DFT results

We ran CCSD(T)//PBE0-D3(BJ) on the gas-phase reaction SeHF → Se + HF (remark: not checked against measurements) and found that its ΔrH(298 K) is 58.4 kJ/mol.

We ran DD-RSH-CAM on Re on Si's site in zinc-blende GeSi (F-43m) (remark: a charge may not be stable) and found that its upper limit of the stable charge-state range is 1 e.

We ran B2GP-PLYP-D3(BJ)//ωB97X-D3(BJ) on electron-impact ion-pair formation from gas-phase GeH2FCl giving GeHFCl⁺ and H⁻ (remark: not checked against measurements) and found that its thermochemical threshold E_th(0 K) is 11.40 eV.

We ran LAK on r2SCAN geometries on a Ga atom (bonded to 4 O; 3.61 Å from the defect) at interstitial H (charge -1; as H on metal; nearest metals Zn at 1.7 Å, In at 1.8 Å, In at 2.8 Å, Ga at 3.3 Å and Zn at 3.5 Å) in amorphous InGaZnO4 quenched at 3 K/ps (remark: such values missed their lab check; a learned potential made the glass; usually not the lowest form at this charge) and found that its C_Q(⁷¹Ga) is 14.9 MHz.

We ran scalar-relativistic ωB97M-V on an isolated neutral P–Pt atom pair (lowest state found, referenced to the free atoms) (remark: not checked against measurements) and found that its pair potential V(r) at r = 0.25 Å is 10812.6 eV, its pair potential V(r) at r = 0.3 Å is 6913.0 eV, its pair potential V(r) at r = 0.35 Å is 4644.1 eV, its pair potential V(r) at r = 0.4 Å is 3226.9 eV, its pair potential V(r) at r = 0.45 Å is 2287.0 eV and its pair potential V(r) at r = 0.5 Å is 1650.8 eV.

We ran rev-vdW-DF2 on an ordered monolayer of the thiol C6HF5S (R-SH → RS* + H*, R = pentafluorophenyl, H* on a surface anion) on unmodified Cu2O (111) surface (molecular coverage 2.15 nm⁻², 2 per periodic cell) (remark: this kind of calculation missed its lab check; such changes were mostly too negative; a non-stoichiometric surface may be more stable; includes a rearrangement of the surface) and found that its change in work function after coating, taken as the vacuum-level step with band bending neglected is -0.07 eV.

We ran HSE06-D3//r2SCAN+rVV10 on BF3 on the dehydroxylated, siloxane-bridged α-quartz SiO2(0001) surface (molecular adsorption, coverage 0.70 nm⁻²) (remark: not checked against measurements) and found that its adsorption energy, defined as E(adsorbate/surface) − E(surface) − E(free adsorbate) is -0.24 eV.

We ran r2SCAN on an unsupported (111) film with a thickness of 1.86 nm, made of copper (Fm-3m, cubic) (9 atomic layers thick, top surface covered by an ordered oxygen overlayer at 9 atoms nm⁻²) (remark: this method missed its lab check on elements' work functions; magnetic here, unlike the bulk, perhaps spuriously) and found that its electron work function W, mean of the top and bottom sides is 5.80 eV.